Computed values

Formula & System & Theory & Remark & Result \\
\hline
amorphous SiO2 with 4.1 OH per nm² & MoCl5 adsorbed on a full inhibitor layer of phenylphosphonic acid (bound by PhPO3H2 + OH* → PC6H6O3* + H2O; 3.4 per nm²), less one molecule per cell,, 1.45 nm² cell, gas at 10 Pa & transition-state theory on HSE06-D3(BJ)//r²SCAN+rVV10 & not checked against measurements; one patch of a glass that a learned potential made; the slab has a lower form; with estimated vibrations & log10 θeq of the intact molecule at 400 °C, neglecting reactions -0.1 \\
4H-SiC(0001), with one H on each top Si atom & MoOCl4 adsorbed, 0.98 nm² cell, gas at 10 Pa & transition-state theory on optB88-vdW//r²SCAN+rVV10 & not checked against measurements; an electron probably moves on adsorption; on the hexagonally stacked one of this polytype's two terraces & log10 θeq of the intact molecule at 250 °C, neglecting reactions -8.1 \\
clean Cu(111) & tetraisopropoxohafnium adsorbed on a full inhibitor layer of butanethiol (bound by BuSH → C4H9S* + ½ H2; 6.1 per nm²), less one molecule per cell,, 1.48 nm² cell, gas at 10 Pa & transition-state theory on r²SCAN+rVV10 & not checked against measurements; with estimated vibrations & log10 θeq of the intact molecule at 250 °C, neglecting reactions -8.2 \\
clean Co(0001) & HfCl4 adsorbed on a full inhibitor layer of butanethiol (bound by BuSH → C4H9S* + ½ H2; 6.1 per nm²), 1.47 nm² cell, gas at 10 Pa & transition-state theory on r²SCAN+rVV10 & not checked against measurements; with estimated vibrations & log10 θeq of the intact molecule at 250 °C, neglecting reactions -10.5 \\